Crystal & Symmetry & System & Method & Remark & Result \\
\hline
a free-standing (01-12) film of 8 cation layers cut from α (corundum, R-3c) Al2O3 & - & indexed on a 4.8 × 4.8 × 13.0 Å cell, 2×2 cell, bare, doped with 1 La for Al per 97 Å² cell, dopants in the outermost cation layer & LDA on r²SCAN+rVV10 geometries & the same calculation in r2SCAN+rVV10 missed its lab check & E$_{seg}$ vs. slab center (negative favors segregation) -4.314 eV per La \\
N out-diffusion at the Si/Ti-terminated Ti$_{5}$Si$_{3}$(0001) surface & - & adsorbed nitrogen at 4.2 atoms per nm² (2 per cell), only the most loosely bound atom below the surface, moving from its most favorable site between 2.15 and 4.3 Å deep to the most favorable one at most 2.15 Å deep & rev-vdW-DF2 & not checked against measurements & zero-point-exclusive overall barrier height 3.40 eV; ZPE-corrected barrier minus uncorrected barrier -0.02 eV; attempt frequency at 300 °C 7e+12 s⁻¹ \\
gaseous SeH(hmds) & - & name: (bis(trimethylsilyl)amido)hydridoselenium & binary-encounter-Bethe (BEB) theory on G0W0 levels//ωB97X-D3(BJ) & this method missed its lab check & maximum total electron-impact ionization cross section 33.4 Å² \\
beta-Si3N4 & P63/m & P on Si's site next to P on Si's site, net spin 0 μB at charge 0 and 1 μB at charge -1 & DD-r²SCAN & it has rearranged away from the named sites; one charge is never the lowest (negative U) & (0/−1) level relative to the valence band maximum 5.36 eV; (0/−1) level's depth below the conduction band minimum 1.59 eV \\
In-Zn-O in the amorphous phase (In:Zn at. ratio 1:2) & - & O atom (of a hydroxyl; neighbours In at 2.17 Å (which has 6 O), In at 2.18 Å (6 O), Zn at 2.19 Å (4 O); H at 0.970 Å; 0.97 Å from the defect) at an O vacancy holding two H (charge +2; as one H on metal and a hydroxyl; the missing O was bonded to 1 In and 3 Zn; nearest metals Zn at 1.7 Å, In at 1.9 Å, Zn at 2.2 Å, Zn at 2.7 Å and In at 3.3 Å) & LAK on r²SCAN geometries & such values missed their lab check; a learned potential made the glass & ¹⁷O quadrupole coupling constant (C_Q) -6.24 MHz; asymmetry η$_{Q}$ of the quadrupole coupling tensor 0.34 \\
amorphous mixed oxide of indium, gallium and zinc in the atomic proportions 1:4:1 & - & Ga atom (bonded to 4 O; 3.98 Å from the defect) at an O vacancy holding one H (charge +1; as H on metal; the missing O was bonded to 1 In, 1 Ga and 1 Zn; nearest metals Ga at 1.9 Å, In at 2.1 Å, Zn at 2.2 Å, Ga at 3.5 Å and Zn at 3.6 Å) & r²SCAN & such values missed their lab check; a learned potential made the glass & ⁷¹Ga quadrupolar coupling constant C_Q -12.6 MHz; asymmetry η$_{Q}$ of the quadrupole coupling tensor 0.81 \\
Ga$_{2}$O$_{3}$ in the amorphous phase & - & O atom (neighbours Ga at 1.91 Å (which has 5 O), Ga at 1.96 Å (4 O), Ga at 1.97 Å (5 O), Ga at 2.14 Å (4 O)), no defects, quench #5, broadening = 1 eV, energy calibrated to expt. ZnO peak & r²SCAN with half a core hole & not checked against measurements; a learned potential made the glass & cross section at the 1st of 3 maxima in the O K-edge NEXAFS spectrum 1.59 Mb; X-ray absorption cross-section σ at the 2nd of 3 O K-edge peaks 1.35 Mb; peak absorption cross section σ$_{peak}$ at the oxygen K edge (3rd peak out of 3) 0.41 Mb \\
adsorbed 4-atom Ni cluster on hydroxylated monoclinic-phase HfO$_{2}$($\bar{1}$11) carrying 2.3 terminal and 2.3 bridging OH per nm² & - & lowest-energy structure found, unreacted with the surface & r²SCAN+rVV10 & this method missed its lab check; rests on an intact structure that is metastable against reacting with the surface & adatom detachment energy (one atom, final state an isolated adatom) 0.73 eV \\
amorphous mixed oxide of indium, gallium and zinc in the atomic proportions 2:3:1 & - & O atom (bonded to 1 In, 1 Ga and 1 Zn; 2.51 Å from the defect) at an O vacancy holding one H (charge -1; as H on metal; the missing O was bonded to 1 In, 1 Ga and 1 Zn; nearest metals In at 1.8 Å, Zn at 2.1 Å, Ga at 2.3 Å, In at 3.2 Å and In at 3.3 Å) & r²SCAN & such values missed their lab check; a learned potential made the glass; it may ionize in a larger cell; metals trap two of the electrons, and in HSE06 such forms are almost never as stable as charge +1; includes a lasting rearrangement of the glass; the sign means little, as η is near 1 & ¹⁷O quadrupole coupling constant (C_Q) -3.31 MHz; asymmetry η$_{Q}$ of the quadrupole coupling tensor 0.97 \\
hydroxylated bixbyite Y2O3(111), with 3.1 bridging OH per nm², after adsorbing 4.1 HCl per nm² & - & 1.94 nm² cell & r²SCAN+rVV10 & a rebuilt layer, which a real surface needn't reach & initial mean Bader charge of surface Y later bonded to 1 added Cl 2.22 e; mean Bader charge of surface Y bonded to 1 added Cl, after modification 2.23 e; average backbond length to O before the modification for surface Y bound to 1 of the added Cl (intact backbonds only) 2.304 angstrom; mean d(Y–O) of intact back bonds, post-modification, surface Y with 1 added Cl 2.331 angstrom \\
zinc(II) selenide & - & H interstitial defect (H$_{i}$), charge -1, atom: Zn with 1 H at 1.75 Å, 4 Se at 2.46 to 2.90 Å and 1 Zn at 2.95 Å, 1.8 Å from the defect & r²SCAN ΔSCF & such values missed their lab check, which had only other elements & Zn 2p core-level shift relative to the perfect crystal -0.75 eV; initial-state Zn 2p binding-energy shift with respect to the pristine crystal -0.74 eV; final-state contribution to the Zn 2p core-level shift relative to the perfect crystal -0.01 eV \\
gaseous Ni(OH)(iPr-amd) & - & name: (N,N'-diisopropylacetamidinato)(hydroxo)nickel & r²SCAN-D4//ωB97X-D3(BJ) & the singlet is spin-contaminated, so the true gap may differ much & electronic energy of the singlet state with respect to the triplet state 0.30 eV \\
oxidation of SiH(NH$_{2}$)$_{2}$-H at its Si-H bond by HO$_{2}$⁻ in aqueous solution (cluster model of H-rich nitride or polysilazane) & - & 3 more waters included explicitly, 1 mol dm⁻³ etchant, oxidation proceeds stepwise & DLPNO-CCSD(T)/CBS//B3LYP-D4 plus ωB97M-V/SMD solvation & this method missed its lab check; probably overstates the barrier, as another protonated group would leave first & overall free-energy barrier ΔG‡ (25 °C, largest climb from the reactants or any earlier minimum) 70.6 kJ/mol; log10 of the pseudo-first-order Eyring rate constant per bond in s⁻¹ at 25 °C and 1 mol/L etchant 0.4 \\
amorphous In2O3 & - & In atom (bonded to 5 O; 2.69 Å from the defect) at interstitial H (charge -1; as a hydroxyl; nearest metals In at 2.3 Å, In at 2.7 Å, In at 2.7 Å, In at 2.8 Å and In at 3.1 Å) & LAK on r²SCAN geometries & such values missed their lab check, which had only other elements; a learned potential made the glass; it may ionize in a larger cell; metals trap two of the electrons, and in HSE06 such forms are almost never as stable as charge +1; includes a lasting rearrangement of the glass & ¹¹⁵In NMR quadrupolar coupling parameter C_Q 147 MHz \\
La substituted at the Ta position in non-crystalline Cu$_{50}$Ta$_{50}$ & - & averaged over sites & PBEsol on r²SCAN geometries & not checked against measurements; a learned potential made the glass; only 2 sites gave a value & energy of substitution with La and Ta chemical potentials taken from the bulk elements 1.65 eV \\
zinc(II) oxide & - & N-on-O substitution next to a Li-on-Zn substitution (N$_{O}$–Li$_{Zn}$), charge -1, spin 1/2, about C3v symmetry, nucleus: O with 4 Zn at 1.96 to 2.02 Å, 3.07 Å from the atom with the most spin, mean of 3 alike & HSE & - & net p-electron spin within the atom's projector augmented-wave sphere 0.019 electrons \\